Simulation summary

Ga2O3 in the amorphous state, O atom (bonded to 3 Ga; 3.64 Å from the defect) (the higher in shift of 2 such) at an O vacancy holding two H (charge +2; as one H on metal and a hydroxyl; the missing O was bonded to 3 Ga; nearest metals Ga at 1.9 Å, Ga at 2.3 Å, Ga at 2.5 Å, Ga at 2.7 Å and Ga at 2.9 Å)
functional: r²SCAN
remark: not checked against measurements; a learned potential made the glass; without the cell's charged background, about 0.2 eV higher per unit of positive charge; with the core hole its sign may differ
initial-state ΔBE(O 1s) vs. the O mean in the defect-free film: 0.07 eV
ΔEB(O 1s, initial state) with respect to the same site in the defect-free cell: 0.19 eV

a-SiOCN (11 at.% H, Si40O40N18C10H14 supercell), reaction Si-C + HBr → Si-Br + H-C of one molecule with one Si-C bond, at one 2.03 Å bond picked for a low transition state, with the attacked Si bonded to 1 O, 1 N and 2 C, and the leaving C to 4 Si at angles of 99°, 115° and 116° to the bond, before the molecule comes
functional: r²SCAN+rVV10
remark: the glass is a bond-switching model
net Bader charge of the silicon atom under attack: 2.93 e
leaving C Bader charge: -2.69 e

(110)-oriented GaP with a clean surface, etch step (*P)2(*PH)GaF → the surface without it + GaF(g) (GaF leaving; once the site has reacted with 1 HF), lateral cell area of 1.25 nm²
functional: HSE06-D3(BJ)//r²SCAN+rVV10
remark: not checked against measurements
net reaction energy after product desorption: 3.25 eV
energy of the desorbed gaseous product relative to its adsorbed state: 1.22 eV

formerly bare MgO(100) after exchanging 5.7 O per nm² for Cl at 2 Cl per O, lateral cell area of 1.41 nm²
functional: r²SCAN+rVV10
remark: a rebuilt layer, which a real surface needn't reach; from a provisional projection
average ICOHP of the intact Mg–O back bonds before surface modification (lifted surface Mg bonded to 5 added Cl): -1.41 eV
mean ICOHP of unbroken Mg–O backbonds after surface modification (lifted surface Mg bound to 5 added Cl): -1.16 eV

a single Ti adatom on Cu(110) under 1.5% of biaxial tension
functional: transition-state theory on PBEsol with r²SCAN+rVV10's prefactor
remark: not checked against measurements; the adatom is metastable, as it's lower once it enters or rearranges the surface
jump rate per path along the easiest diffusion direction at 25 °C: 1.8e+10 s⁻¹
jump rate per path along the easiest diffusion direction at 100 °C: 4.9e+10 s⁻¹

cyclic CH2CH2CH2CH2CH2CH2 adsorbed on the Ir(100) surface
functional: detailed balance with unit sticking on r²SCAN+rVV10//rev-vdW-DF2
remark: the same calculation in rev-vdW-DF2 missed its lab check on binding energies
common logarithm of the desorption rate coefficient k_des in s⁻¹ at 200 °C: 5.4
common logarithm of the desorption rate coefficient k_des in s⁻¹ at 300 °C: 7.2
common logarithm of the desorption rate coefficient k_des in s⁻¹ at 400 °C: 8.3

Mg-doped AlN in the planar-constrained layered hexagonal phase (6.25% cation substitution, compensating vacancies at 2.08% of N sites), fully relaxed, single Al45Mg3N47 SQS
functional: HSE06 on r²SCAN+rVV10 geometries
remark: not checked against measurements
energy referenced to the wurtzite polymorph: 154.4 meV per formula unit

the reaction Si2H6* → SiH3SiH2* + H* on Ni/Si-terminated NiSi(111) precovered with 1.9 Me-amd per nm², 1.54 nm² cell, Me-amd: N,N'-dimethylacetamidinate
functional: harmonic transition-state theory on r²SCAN+rVV10//rev-vdW-DF2
remark: the same calculation in rev-vdW-DF2 missed its lab check on clean surfaces' barriers; the layer rearranges into a higher form than its reference, and a lower one may exist; the search may have missed a lower arrangement of the layer; getting through the layer probably has a higher barrier
log10 of the reverse reaction rate per site in s⁻¹ at unit coverages and 300 °C: 2.2
log10(reaction probability per collision from the gas) at 300 °C, site blocking by the layer ignored: -0.2

vertically stacked bilayer of ZrSSe over ZrSe2 (ZrSSe ordered S-Zr-Se from below) at the midway point between AbC AbC and AbC BcA stacking, site order bottom to top, uppercase = anion, coherently strained layers
functional: LDA
remark: not checked against measurements; rough, as the gap is nearly or fully closed
energy difference ΔE from the AbC AbC configuration: 35.98 meV per unit cell
van der Waals gap (distance between facing atomic planes): 2.973 angstrom
ΔV (top vacuum − bottom vacuum): -101.8 mV

entrance-channel complex of the gas-phase SiHCl2OH + H2O → SiCl2(OH)2 + H2 protolysis, multiplicity = 1
functional: ωB97X-D3(BJ)
molar entropy at 298 K and 1 bar referenced to the isolated reactants: -125.3 J/(mol K)
net Hirshfeld charge on the first reactant moiety: -0.10 e

B–O bond cleavage in B(OH)2-OSi(OH)3 (a borosilicate glass cluster model) by HF in aqueous solution, no further explicit solvent waters, etchant at 1 M, associative pathway
functional: ωB97M-V/C-PCM//B3LYP-D4
remark: this method missed its lab check; in ωB97M-V/SMD it lies below a neighboring minimum, so is no barrier from that side
Gibbs energy of activation for TS1 measured from the separated reactants (B-F formation and H transfer, 25 °C): 75.0 kJ mol⁻¹

gaseous WF6(thf), name: hexafluoro(tetrahydrofuran)tungsten
functional: B2GP-PLYP-D3(BJ)//ωB97X-D3(BJ)
remark: not checked against measurements
IE_v: 11.12 eV
adiabatic ionization energy (cation is a weakly bound complex of fragments): 9.33 eV
vertical electron affinity: 1.53 eV
electron affinity (adiabatic, anion in loosely held pieces): 3.06 eV
anion VDE (anion is a weakly bound complex of fragments): 3.75 eV

gaseous Al(NMe2)2, name: bis(dimethylamido)aluminium
functional: binary-encounter-Bethe (BEB) theory on G0W0 levels//ωB97X-D3(BJ)
remark: not checked against measurements
total electron-impact ionization cross section at 8 eV: 0.0718 Å²
total electron-impact ionization cross section at 10 eV: 0.927 Å²
total electron-impact ionization cross section at 12 eV: 1.94 Å²
total electron-impact ionization cross section at 15 eV: 4.02 Å²
total electron-impact ionization cross section at 20 eV: 8.64 Å²
total electron-impact ionization cross section at 30 eV: 15.1 Å²

bare Pd(111) slab, surface Pd atom (bonded to 9 Pd, and to O of the adsorbate; level with the adsorbate-free surface's top heavy atom; one of 6 alike) beside reacted O3 (split into O2 (on Pd) and O (on Pd)), adsorbed at a surface density of 0.95 × 10¹⁴ per cm²
functional: r²SCAN on r²SCAN+rVV10 geometries
remark: other products may be lower
ground-state q_Bader(Pd): 0.24 e
Bader charge on Pd in the core-hole state, including the charge of the hole: 0.34 e
initial-state ΔBE(Pd 3d5/2) range across like atoms (max − min): 0.46 eV

hydroxylated (101) surface of α-cristobalite SiO2, 4.9 OH nm⁻², all single silanols, reaction O-SiH2(NHtBu)* + OH → O-SiH2(OH)* + NHtBu (ligand's substitution by a radical; following O-H* + SiH2(NHtBu)2 → O-SiH2(NHtBu)* + tBuNH2; the grafted Si is bonded to one O of the surface), 1.63 nm² slab cell
functional: ωB97M-V//r²SCAN+rVV10 with a CCSD(T) cluster correction
remark: not checked against measurements
E_rxn (separated products vs. separated reactants): -0.68 eV
product-complex energy relative to the separated reactants (products adsorbed, not yet desorbed): -1.53 eV
energy needed to release the adsorbed product into the gas phase: 0.85 eV

HfO2 (Pca21), C on O's site next to C on O's site, charge 0, at a 4-fold site of O, C1 symmetry, local vibrational mode: the highest of 2, mainly a stretch of C-C
functional: r²SCAN
fractional contribution of one of the defect's two carbon atoms to the kinetic energy of the mode: 0.51
E_kin(atom)/E_kin(mode) for the other of the two C atoms in the defect: 0.48

amorphous phase of In-Ga-Zn-O with 1:2:1 cation stoichiometry, Ga atom (bonded to 4 O at 1.82 to 1.87 Å), pristine, quenched model 5
functional: HSE06 on r²SCAN geometries
remark: such values missed their lab check; a learned potential made the glass
NQCC C_Q for Ga-71: 17.5 MHz

reaction Ru(acac)3(g) + 11/6 Al(CH3)3(g) → Ru(s) + 11/6 Al(acac)(CH3)2(g) + 2/3 CH3CHO(g) + 11/4 C2H4(g) + 5/6 CO2(g), acac: acetylacetonate
functional: RPBE//rev-vdW-DF2
remark: this method missed its lab check, putting depositions too far uphill
reaction energy (electronic): -3.06 eV
reaction free energy at 200 °C with each gas at 1 bar: -5.46 eV
reaction free energy at 300 °C with each gas at 1 bar: -5.92 eV
reaction free energy at 400 °C with each gas at 1 bar: -6.38 eV

amorphous phase of In-Ga-Zn-O with 1:1:4 cation stoichiometry, In atom (bonded to 5 O; 3.47 Å from the defect) at interstitial H (charge +1; as a hydroxyl; nearest metals Zn at 2.3 Å, Ga at 2.6 Å, Ga at 2.7 Å, In at 2.9 Å and Zn at 2.9 Å)
functional: LAK on r²SCAN geometries
remark: such values missed their lab check, which had only other elements; a learned potential made the glass; the sign means little, as η is near 1
¹¹⁵In quadrupolar coupling constant C_Q: 99 MHz

gas-phase reaction Y(NMe2)3 → YH(NMe2)2 + MeN=CH2
functional: transition-state theory on ωB97M(2)//PBE0-D3(BJ)
remark: not checked against measurements; the saddle lies below the separated products
lg(k∞/s⁻¹) at T = 200 °C: -1.5
lg(k∞/s⁻¹) at T = 300 °C: 2.1

hydroxylated rutile SnO2(110) with 4.7 terminal and 4.7 bridging OH groups per nm², reaction O-GaEt2* + H2O → O-GaEt(OH)* + C2H6 (co-reactant's ligand exchange; following O-H* + GaEt3 → O-GaEt2* + C2H6; the grafted Ga is bonded to one O and one OH of the surface), 1.29 nm² slab cell
functional: RPBE//r²SCAN+rVV10
remark: r2SCAN+rVV10 missed its lab check on barriers; sensitive to the slab's thickness
barrier height referenced to the adsorbed state: 1.39 eV
relative energy of the transition state (zero = separated reactants): 1.08 eV
backward barrier from an intermediate: 2.27 eV

wurtzite aluminum nitride, Si–B complex (Si_{Al}–B_{Al}), charge -1, C1 symmetry, local vibrational mode: the 3rd highest of 4, mostly of atoms other than the defect's Si and B, in a phonon gap
functional: HSE06 at r²SCAN's lattice
remark: its lab check passed, but had no case like this
harmonic vibrational frequency: 596 cm^-1

H-covered Si(100)-(2×1) at 1 ML (one H per dimer atom), reaction Si-H* + Co(iPr-amd)2 → Si-Co(iPr-amd)* + HiPr-amd (ligand exchange on a hydrogen-ended surface; iPr-amd = N,N'-diisopropylacetamidinato), 1.18 nm² slab cell
functional: HSE06-D3(BJ)//r²SCAN+rVV10
remark: not checked against measurements; a structure isn't fully relaxed
E_ads of the unreacted molecule (negative = bound): -0.98 eV
E_rxn (separated products vs. separated reactants): 0.40 eV
reaction energy ΔE, separated reactants → separated products, at the most favorable site found: 0.35 eV
product-complex energy relative to the separated reactants (products adsorbed, not yet desorbed): -1.21 eV

wurtzite GaN with Zn on 8.33% of the cation sites and Zr on 8.33% of the cation sites, (0001) film at +2% biaxial strain, one quasi-random Ga40Zn4Zr4N48 cell, uniform polarization reversal through the layered hexagonal structure
functional: r²SCAN+rVV10
average anion displacement during polarization switching, measured against the cations: 1.161 angstrom
path-averaged effective charge of an anion: -3.05 e

decomposition of adsorbed W(CH3)(CH) to adsorbed W(CH3) and adsorbed CH on the W(110) surface
functional: optB88-vdW//rev-vdW-DF2
remark: the same calculation in rev-vdW-DF2 missed its lab check
intrinsic activation energy of the surface step, from the adsorbed reactant: 0.80 eV

one Br atom on free-standing monolayer h-BN with a four-atom hole (one N and its three neighbours) whose 6 rim atoms each carry one H
functional: RPBE-D3(0) on r²SCAN+rVV10 geometries
remark: r2SCAN+rVV10 missed the one such barrier measured; the atom probably desorbs more easily than it passes; partly strain, at r2SCAN+rVV10's lattice constant
activation barrier for migration from the landing site through the 2D layer: 1.78 eV
penetration barrier relative to the lowest-energy binding site: 1.79 eV

nickel monoaluminide (NiAl) (Pm-3m, cubic), vacancy-mediated migration of Bi, from substitutional Bi on the Ni sublattice plus an Ni vacancy, the most stable pair having Bi on an Al site
functional: RPBE on r²SCAN geometries
remark: the same calculation in r2SCAN missed its lab check; may not be converged with the cell's size; an upper bound
activation energy for diffusion with a frozen-in vacancy concentration: 1.60 eV

MoN (Pnma), Li on Mo's site
functional: r²SCAN
Bader charge on Li: 0.88 e
atomic magnetic moment of lithium: 0 μB
relaxation volume: -3.7 Å3
minimum Li-N distance: 2.12 angstrom
minimum Li-Mo distance: 2.73 angstrom

indium phosphide (InP) (F-43m, cubic), PKA on the P sublattice, PKA bonded to 4 In, 144-atom supercell, 0 K, recoil along [0.75 0.4 1], 54° from the direction to a bonded neighbor, impact parameter 1.4 Å relative to the P atom 3.9 Å ahead
functional: r²SCAN molecular dynamics
remark: may be off, as a trajectory didn't conserve energy well
maximum kinetic energy of any atom other than the PKA at a recoil energy of 10.9 eV: 0.6 eV

the aqueous equilibrium [Ga(C3H2O4)2(H2O)2]⁻ + C3H2O4²⁻ ⇌ [Ga(C3H2O4)3]³⁻ + 2 H2O, ligand, in any protonation state: malonate
functional: PBE0-D3(BJ)/SMD//B3LYP-D4 with 12 explicit outer waters
remark: the same calculation in ωB97M-V/SMD missed its lab check; the method's mean absolute error on like measurements is 3.3 log units
log10 K_assoc at T = 25 °C: -1.3

m-zirconia, Ta–Cl complex (Ta_{Zr}–Cl_{O}), charge 0, spin 1, on the O site with 3 Zr at a mean 2.09 Å, about C1 symmetry, nucleus: Ta with 6 O at 2.10 to 2.22 Å and 1 Cl at 2.36 Å, part of the defect and with the most spin
functional: HSE06
remark: transition-metal guests' couplings missed their lab check; much of the isotropic part may be the PAW potential's error; the PAW potential made test molecules' isotropic parts too large; the orbital term is left out, and may be large; the isotropic part lacks core polarization; in a test radical the isotropic part was over 25% off the all-electron value
isotropic part a_iso of the ¹⁸¹Ta hyperfine tensor: -372 MHz

a free-standing (101) film of 5 cation layers cut from tetragonal (P42/nmc) Hf0.5Zr0.5O2, indexed on a 3.6 × 3.6 × 5.2 Å cell, Hf and Zr in alternate planes, with 3 HCl taken up on each face per 45 Å² cell
functional: PBEsol on r²SCAN+rVV10 geometries
remark: not checked against measurements; it may have no barrier to the lower form; sensitive to the arrangement of H; only metastable
unsigned vacuum potential jump ΔV_vac between opposite faces: 0.20 eV